With HSE06, we obtain for v_{In} (q = 0) (site 1 of 4) in tetragonal In9Sn2Bi (P4/mmm, No. 123) (vs. pure elements, 24 atoms/cell) (remark: doubtful: it includes the strain energy of another functional's geometry) a defect formation energy of 0.38 eV.